Calculated properties

crystal; symmetry; system; theory; remark; total energy with respect to the ferromagnetically initialized calculation [meV per Cr atom]
Sb2CrO2S3; I4/mmm; opposite spins on successive (001) layers; r²SCAN; doubtful: it includes the strain energy of another functional's geometry; 8.16
RbMgCrCl6; P312; no spin; r²SCAN; -; 2976
layered LiCrO2; R-3m; spins alternating (10-11) planes; PBEsol+U; doubtful: it includes the strain energy of another functional's geometry; 0.82
CrIBr2; C2; spin polarisation off; optB88-vdW+U; doubtful: it includes the strain energy of another functional's geometry; 3296
Hf3Cr2In3; Immm; spins alternating (110) planes; r²SCAN; doubtful: it includes the strain energy of another functional's geometry; 4.66
Cr2Pd3Pt3; Fmmm; spin polarisation off; HSE; doubtful: it includes the strain energy of another functional's geometry; 2262
CrGeO3; Pmma; opposite spins on successive (100) layers; MS-PBEl; doubtful: it includes the strain energy of another functional's geometry; -58.94
CrZr2NbN4; I-4m2; opposite spins on successive (110) layers; r²SCAN; doubtful: it includes the strain energy of another functional's geometry; 216.9
FrCrF6; R-3m; spin polarisation off; r²SCAN; -; 411.1
Nb3Cr5C4; P4mm; no spin; DFT-LDA; doubtful: it includes the strain energy of another functional's geometry; 2.02
PdCrSe4; P2/m; opposite spins on successive (001) layers; mBEEF; doubtful: it includes the strain energy of another functional's geometry; -2.37
CsK2Cr3Te6; C2/m; opposite spins on successive (001) layers; optPBE-vdW; doubtful: it includes the strain energy of another functional's geometry; -0.26